| Formula | Space group | System | Method | Remark | Energy of substitution [eV] |
|---|---|---|---|---|---|
| tausonite (SrTiO<sub>3</sub>) | - | tantalum-on-titanium substitution, 1-in-7 replacement | SevenNet-l3i5 (machine-learned potential) | - | 0.45 |
| Sc3InN4 | C2/m | Al substituting for In, 1 in 6 | WC | doubtful: it includes the strain energy of another functional's geometry | -2.58 |
| TaSnSe4 | P-3m1 | Bi substituting for Ta, 1 in 4 | r²SCAN+rVV10 | - | 1.47 |
| YTaO4 | P21 | N substituting for O (next to 3 O, 2 Ta and 2 Y), 1 in 16 | optB86b-vdW | doubtful: it includes the strain energy of another functional's geometry | 5.16 |
| Mg<sub>6</sub>S<sub>5</sub>Se | P3m1 | arsenic-on-selenium substitution, 1-in-4 replacement | DFT-PBEsol | - | 2.81 |
| galena (PbS) | Fm-3m | Sn substituting for Pb, 1 in 16 | DFT (LDA) | doubtful: it includes the strain energy of another functional's geometry | 0.23 |
| YAl2N3 | P-3m1 | Pb substituting for Al, 1 in 8 | DFT-PBE | - | 6.13 |
| β-Sb<sub>2</sub>Te<sub>3</sub> | C2/m | cadmium-on-antimony substitution (site 2 of 2), 1-in-12 replacement | r²SCAN+D3(BJ) | doubtful: it includes the strain energy of another functional's geometry | -0.69 |